First-principles data

When SiH4 adsorbed on Mo(110) precovered with 10.7 Si per nm² (1.12 nm² cell) is calculated with RPBE//rev-vdW-DF2 (remark: the same calculation in rev-vdW-DF2 missed its lab check on clean surfaces), the Ead (negative = bound) is 0.15 eV.

We ran optB88-vdW//rev-vdW-DF2 on Al(C2H5)Cl2 on Al/Ni-terminated NiAl(110) (remark: the same calculation in rev-vdW-DF2 missed its lab check) and found that its Ead (negative = bound) is -1.70 eV and its ΔE_form (ref. Al(s), CH4(g), HCl(g), H2(g)) is -2.70 eV.

When H2 adsorbed on 4H-SiC(0001), with one OH on each top Si atom (coverage 1.02 per nm², intact) is calculated with r²SCAN+rVV10 in VASP (remark: not checked against measurements; an idealized termination), the energy of adsorption, negative when adsorption is favorable is -0.05 eV.

We ran RPA@PBEsol//r²SCAN+rVV10 on HfCl4 on Si(111) terminated by one F atom per surface Si atom (coverage 0.87 per nm², intact) (remark: not checked against measurements; an idealized termination; at best metastable, as a reacted form is lower in r2SCAN+rVV10) and found that its energy of adsorption, negative when adsorption is favorable is -0.26 eV.